| Compound | Symmetry | Case | Theory | Remark | Substitution energy [eV] |
|---|---|---|---|---|---|
| WMo2VTe8 | P-6m2, hexagonal | Cr_{W}, 1 out of 4 | vdW-DF2 | doubtful: it includes the strain energy of another functional's geometry | -0.34 |
| YRhAu2 | P4/mmm, tetragonal | Sr_{Y}, 1 out of 8 | hybrid DFT (HSE06) | doubtful | 1.63 |
| Y8Bi3SbTe4 | R-3m | Br substituting for Te (site 1 of 2), 1 in 8 | r2SCAN+D3(BJ) | - | 0.75 |
| SrGaSi | P-6m2, hexagonal | Al_{Ga}, 1 out of 8 | DFT (PBEsol) | - | 0.29 |
| CdI2-type hafnium ditelluride | - | Pt_{Hf}, 1 out of 9 | PET-OMAD-S (machine-learned potential) | doubtful: it includes the strain energy of another functional's geometry | 2.33 |
| Ag3PSe4 | Pmn21, orthorhombic | Sn_{P}, 1 out of 4 | MACE-MPA-0 (machine-learned potential) | - | -0.74 |
| Ti2VMo5 | I4/mmm, tetragonal | Nb_{V}, 1 out of 4 | vdW-DF3-opt2 | doubtful: it includes the strain energy of another functional's geometry | -0.08 |
| CaTi2O4 | Cmcm | Mo substituting for Ti, 1 in 12 | DFT (PBEsol) | - | 3.63 |